Computed values

compound; space group; method; result; experiment
KAg2Sb; Cmcm; DFT (PBEsol); "D_calc 5.96 g/cm^3; DOS at the Fermi level 0.31 per eV per atom"; -
Rb2CuRhBr6; R-3; r²SCAN+rVV10; "D_calc 5.05 g/cm^3; ΔE vs. competing phases 33 meV per atom; atomization energy per atom 3.13 eV atom⁻¹"; -
CsAsH2; Cmcm; r²SCAN+rVV10; "D_calc 3.81 g/cm^3; ΔE vs. competing phases -22 meV per atom; atomization energy per atom 2.47 eV atom⁻¹"; -
YCrB4; Cmmm; r2SCAN meta-GGA; "D_calc 5.18 g/cm^3; ΔE vs. competing phases -109 meV per atom; atomization energy per atom 6.09 eV atom⁻¹; DOS at the Fermi level 0.04 per eV per atom"; YCrB4 (YCrB4 type, Pbam): density 5.14 g/cm³
ZrCu4Sn; F-43m; DFT (PBE); "D_calc 8.42 g/cm^3; ΔE vs. competing phases 126 meV per atom; atomization energy per atom 3.98 eV atom⁻¹; DOS at the Fermi level 1.09 per eV per atom"; -
Cs2NaSbF6; Fm-3m; r2SCAN meta-GGA; "D_calc 4.66 g/cm^3; ΔE vs. competing phases 64 meV per atom; atomization energy per atom 3.82 eV atom⁻¹"; -
rock-salt tin monotelluride; Fm-3m; r²SCAN+rVV10; "D_calc 6.45 g/cm^3; ΔE vs. competing phases -55 meV per atom; atomization energy per atom 3.27 eV atom⁻¹; DOS at the Fermi level 0.00 per eV per atom"; density 6.5 g/cm³ (cubic, 298 K), cohesive energy 568 kJ/mol (heats of formation)
Pb(NO3)F; Imm2; r2SCAN meta-GGA; "D_calc 4.95 g/cm^3; ΔE vs. competing phases 61 meV per atom; atomization energy per atom 3.88 eV atom⁻¹"; -
NaLuPd6B2; Fm-3m; r2SCAN meta-GGA; "D_calc 9.49 g/cm^3; atomization energy per atom 4.70 eV atom⁻¹; DOS at the Fermi level 0.76 per eV per atom"; -
ruthenium ditelluride (RuTe2); Pa-3; r²SCAN+rVV10; "D_calc 8.96 g/cm^3; ΔE vs. competing phases -411 meV per atom; atomization energy per atom 4.31 eV atom⁻¹"; density 9.066 g/cm³ (pyrite)
CaSiP; P-6m2; DFT (PBE); "D_calc 2.66 g/cm^3; ΔE vs. competing phases 376 meV per atom; atomization energy per atom 3.74 eV atom⁻¹; DOS at the Fermi level 0.57 per eV per atom"; -
ZrNbAs; I4/mmm; r2SCAN meta-GGA; "D_calc 7.78 g/cm^3; atomization energy per atom 5.95 eV atom⁻¹; DOS at the Fermi level 0.495 per eV per atom"; -